DFT results

orthorhombic RbLaBeSe3 in #63 by r²SCAN+rVV10 => conduction-band effective mass 0.76 m_e
YMgZr2N in P4/mmm by DFT-r2SCAN => free-carrier plasma frequency 3.78 eV, RMS Fermi velocity 4.71 ×10⁵ m/s, product of electrical resistivity ρ and carrier mean free path λ 16.5 ×10⁻¹⁶ Ω m², minimum plasma frequency 3.72 eV, Drude plasma energy (maximum over directions) 3.90 eV, resistivity × MFP along the best axis 15.8 ×10⁻¹⁶ Ω m²
orthorhombic Pd3Au3Al in #65 by DFT-r2SCAN => real permittivity ε′ at 633 nm -6.2, imaginary part of the dielectric function at 633 nm 16
orthorhombic SrLaAgTe3 in #62 by r²SCAN+rVV10 => silver 4d occupation number per atom 9.9, mean energy of the filled silver 4d states measured from the valence band edge -4.09 eV, lanthanum 5d occupation number per atom 1.9, lanthanum 4f occupation number per atom 0.2, mean energy of the filled lanthanum 4f states measured from the valence band edge -1.08 eV, tellurium 5s occupation number per atom 1.8
orthorhombic Pd8SnGe2 in #71 by DFT-r2SCAN => 400–700 nm absorption cross section per volume of a sphere in water in the small-particle limit 20 μm²/μm³, 700–1350 nm absorption cross section per volume of a sphere in water in the small-particle limit 4.4 μm²/μm³
orthorhombic ordered RhSn0.5Ge0.5 in #59 by DFT-r2SCAN => ρλ product along the least favorable axis 21.4 ×10⁻¹⁶ Ω m²
tetragonal CsLi2TeI in #107 by r²SCAN+rVV10 => mean atomic volume 33.0 Å^3/atom
C12H14N2O in P-1 by r²SCAN+rVV10 => nitrogen 2p occupation number per atom 3.7, mean energy of the filled nitrogen 2p states measured from the valence band edge -4.61 eV
cubic TiRhIrGa in #216 by DFT-r2SCAN => E_form -0.87 eV/atom
trigonal Sr3Mn2Cu2As4 in #164 by r²SCAN with spin–orbit coupling => magnetic anisotropy constant K -0.28 MJ/m³, E_MAE -0.22 meV per magnetic atom
Ru2AuAl3 in Cmmm by DFT-r2SCAN (remark: metallic, and in good metals electrons carry most of the heat) => electronic thermal conductivity from the Wiedemann–Franz law at room temperature 130 W/m-K, ratio of bulk modulus to shear modulus 1.78, compressional wave velocity 6.03 km s⁻¹, transverse sound velocity 3.42 km s⁻¹, mean sound velocity vm 3.80 km s⁻¹, Debye temperature θD 471 K, minimum lattice thermal conductivity κ_min 1.2 W/m-K
Ce3N2Te2 in C2/m by DFT-r2SCAN => avg. Bader charge (Ce) 1.84 e, avg. Bader charge (N) -1.59 e, avg. Bader charge (Te) -1.17 e